Simulation summary

Compound  Symmetry  System  Method  Result
Ba15Cu8VO24  C2  -  r2SCAN+U  density 6.10 g/cm³; energy above competing phases 92 meV/atom
Tl3Dy5  P63/mcm, No. 193  (10-10) surface  DFT-r2SCAN  surface energy 1.1 J/m²